Calculations on SrCaSnPbTe4 (P2/m, No. 10) (+3% uniaxial strain along [010]) with HSE06 yield an electron effective mass of 0.21 m_e.
Calculations on CaMg3Ti4N8 (P1) with r2SCAN yield an electron effective mass of 1.03 m_e.
Calculations on CsYCdCl6 (P312, No. 149) with HSE06 yield an electron effective mass of 0.71 m_e.
With PBEsol, we obtain for Y2SiCrO8 (I-4, No. 82) (on the lattice of Y2SiMoO8) an electron effective mass of 3.02 m_e.
With PBEsol, we obtain for Ba2Sr2Se3Te (Pmmm, No. 47) (+1% biaxial strain in the (001) plane) (remark: doubtful) an electron effective mass of 0.36 m_e.
With r²SCAN+D3(BJ), we obtain for C2N4O4S3 (C2/c, No. 15) (at 3 GPa) an electron effective mass of 2.45 m_e.
With LDA, we obtain for AgZnNbO4 (I-4, No. 82) (+0.75% biaxial strain in the (001) plane) an electron effective mass of 0.64 m_e.
With r²SCAN+rVV10, we obtain for C10H8 (P21/c) (at 1 GPa) an electron effective mass of 2.73 m_e.
Calculations on GaIn3AlN5 (Imm2, No. 44) with mBJ yield an electron effective mass of 0.17 m_e.
With PBEsol, we obtain for SrCa2Te3 (C2/c) (remark: doubtful) an electron effective mass of 0.34 m_e.
Calculations on ScPS4 (scandium thiophosphate) (P-1, No. 2) (-1.5% biaxial strain in the (001) plane) with rMS-RPBEl yield an electron effective mass of 1.03 m_e.
With rev-vdW-DF2, we obtain for YOBr (yttrium oxybromide) (P4/nmm, No. 129) an electron effective mass of 0.68 m_e.
With HSE06+D3(BJ), we obtain for C50H56F4N4S2 (P-1, No. 2) an electron effective mass of 1.82 m_e.
With HLE17, we obtain for 1T-hafnium diselenide (P-3m1, No. 164) an electron effective mass of 0.56 m_e.
Calculations on Pb3ZrTiSnO9 (Cm) (-1% biaxial strain in the (010) plane) with r2SCAN (remark: doubtful) yield an electron effective mass of 0.48 m_e.
With PBEsol, we obtain for ScPO4 (scandium phosphate) (P6222, No. 180) (on the lattice of AlPO4) an electron effective mass of 0.64 m_e.
With vdW-DF2, we obtain for BaLuCuS2Se (Cmcm, No. 63) (on the lattice of BaLaCuS2Se) an electron effective mass of 0.60 m_e.
With rev-vdW-DF2, we obtain for Bi4Sc4Se8TeS3 (Pm, No. 6) an electron effective mass of 0.32 m_e.
Calculations on SiIBr2 (C2/m) with HSE06+D3 yield an electron effective mass of 0.89 m_e.
Calculations on C2H6N4Se2 (P21/c, No. 14) (at 3 GPa) with r²SCAN+D3(BJ)-ATM yield an electron effective mass of 2.26 m_e.
Calculations on Sr2Ta2O7 (strontium pyrotantalate) (Cmc21, No. 36) (+3% biaxial strain in the (001) plane) with TASK yield an electron effective mass of 0.91 m_e.
With r2SCAN, we obtain for In3GaAl6As6Sb4 (C2) (+1% uniaxial strain along [100]) an electron effective mass of 0.09 m_e.
With HSE06, we obtain for ZnInSnN3 (Cc, No. 9) an electron effective mass of 0.10 m_e.
With HSE06+D3, we obtain for SnH3Br (Cmc21, No. 36) an electron effective mass of 0.47 m_e.
Calculations on NbS2H (R3m, No. 160) with LDA yield an electron effective mass of 0.63 m_e.
Experimentally, SiC (α, wurtzite, P63mc) has an electron mass of 0.6 m_e. With HSE06, we obtain for SiC (P3m1) an electron effective mass of 0.34 m_e.
With r²SCAN+D3(BJ), we obtain for CP2OSe2 (P212121, No. 19) an electron effective mass of 1.61 m_e.
Calculations on WS2 (P-6m2) (at 1.5 GPa) with GFN1-xTB (tight binding) (remark: doubtful: it relaxed to a cell whose proportions differ from the given one's by over 8%) yield an electron effective mass of 0.91 m_e.
Calculations on MgSn2O3 (C2/m, No. 12) (-3% biaxial strain in the (001) plane, other dimensions held) with rev-vdW-DF2 yield an electron effective mass of 0.58 m_e.
Calculations on TiWO5 (Pmc21) (-0.75% uniaxial strain along [100]) with vdW-DF2 yield an electron effective mass of 0.98 m_e.
Calculations on MgMoN2 (P63/mmc, No. 194) (+1% uniaxial strain along [11-20]) with LDA yield an electron effective mass of 0.58 m_e.
With r²SCAN+D3(BJ), we obtain for C4H5N3O2 (P1) (at 8 GPa) (remark: doubtful) an electron effective mass of 1.96 m_e.